Relaxed structures from a DFT study of the reaction Al(CH3)2Cl* → Al(CH3)2* + Cl* on Al-terminated Al3Ti(110) precovered with 8.6 CH3 per nm²

They can include metastable forms and reference structures, such as a clean host or a free molecule. Learned potentials proposed many of the starting structures, and made any amorphous part.

A slab (Al66C12H36Ti18), relaxed in rev-vdW-DF2 with the first 48 atoms held:
132
Lattice="10.842 0 0 -2.7105 12.9145 0 0 0 25" pbc="T T F"
Al 1.355 2.152 6
Al 4.066 2.152 6
Al 6.776 2.152 6
Al 9.487 2.152 6
Al -1.355 6.457 6
Al 1.355 6.457 6
Al 4.066 6.457 6
Al 6.776 6.457 6
Al -1.355 10.762 6
Al 1.355 10.762 6
Al 4.066 10.762 6
Al 6.776 10.762 6
Al 0 0 7.355
Ti 2.711 0 7.355
Al 5.421 0 7.355
Ti 8.132 0 7.355
Ti 0 4.305 7.355
Al 2.71 4.305 7.355
Ti 5.421 4.305 7.355
Al 8.132 4.305 7.355
Al 0 8.61 7.355
Ti 2.711 8.61 7.355
Al 5.421 8.61 7.355
Ti 8.131 8.61 7.355
Al 1.355 2.152 8.71
Al 4.066 2.152 8.71
Al 6.776 2.152 8.71
Al 9.487 2.152 8.71
Al -1.355 6.457 8.71
Al 1.355 6.457 8.71
Al 4.066 6.457 8.71
Al 6.776 6.457 8.71
Al -1.355 10.762 8.71
Al 1.355 10.762 8.71
Al 4.066 10.762 8.71
Al 6.776 10.762 8.71
Ti 0 0 10.066
Al 2.711 0 10.066
Ti 5.421 0 10.066
Al 8.132 0 10.066
Al 0 4.305 10.066
Ti 2.71 4.305 10.066
Al 5.421 4.305 10.066
Ti 8.132 4.305 10.066
Ti 0 8.61 10.066
Al 2.711 8.61 10.066
Ti 5.421 8.61 10.066
Al 8.131 8.61 10.066
Al 4.06 2.148 11.282
Al 6.755 2.133 11.427
Al 9.462 2.137 11.414
Al 1.336 2.155 11.43
Al 6.78 6.396 11.443
Al 9.489 6.397 11.388
Al -1.38 10.79 11.427
Al 1.379 10.814 11.405
Al 4.101 10.802 11.363
Al 4.046 6.458 11.511
Al 1.316 6.482 11.608
Al 6.785 10.753 11.608
Ti 2.704 0.03 12.702
Ti 8.096 0.002 12.743
Ti 5.396 4.246 12.691
Ti 8.19 8.533 12.743
Al 2.664 4.249 12.831
Ti -0.055 4.264 12.762
Ti 2.739 8.681 12.77
Al 0.012 8.782 12.824
Al 5.411 0.001 12.854
Al 0.003 0.122 12.855
Al 8.083 4.165 12.896
Al 5.454 8.427 12.912
Al 4.037 2.151 13.851
Al -1.166 6.579 13.959
Al 4.106 10.673 13.953
Al -1.545 10.85 14.149
Al 9.462 2.067 14.225
Al 6.866 6.382 14.163
Al 1.358 10.959 14.242
Al 6.688 2.091 14.257
Al 1.404 2.215 14.258
H 5.937 12.558 14.789
H 0.114 4.311 14.853
Al 1.414 8.224 14.98
Al 3.99 7.493 15.118
C 5.392 11.63 15.125
C -0.28 5.307 15.222
Al 7.974 8.712 15.284
H 2.573 5.267 15.368
H 6.207 10.945 15.409
H 4.282 4.872 15.498
C 3.535 5.641 15.758
H 0.574 5.724 15.769
H -1.045 5.01 15.958
H 4.855 11.95 16.033
H 6.375 4.686 16.051
C 6.781 5.706 16.068
C -1.709 11.518 16.054
H -1.1 12.432 16.111
C 9.537 1.853 16.233
C 6.26 1.978 16.234
C 1.888 2.453 16.209
C 1.65 11.441 16.194
H 2.89 2.9 16.316
H 8.092 11.792 16.288
H 1.628 12.541 16.259
H 10.453 1.327 16.533
H 5.216 2.244 16.47
H 7.797 5.652 16.491
H 6.428 0.954 16.6
H 8.685 1.264 16.591
H 5.113 9.457 16.613
H 2.616 11.092 16.592
H 9.521 2.826 16.749
H 1.183 3.132 16.715
H 6.16 6.304 16.747
C 4.488 8.564 16.742
H 1.892 1.495 16.75
H 6.904 2.658 16.811
H -1.351 10.83 16.831
H 0.857 11.053 16.846
H 3.463 5.652 16.861
C 0.826 8.019 16.864
H -0.225 7.717 16.967
H 3.543 8.911 17.199
C 7.905 8.734 17.255
H 1.441 7.245 17.351
H 0.974 8.957 17.419
H 4.974 7.927 17.499
H 7.321 9.598 17.607
H 7.453 7.825 17.67
H 8.918 8.835 17.673
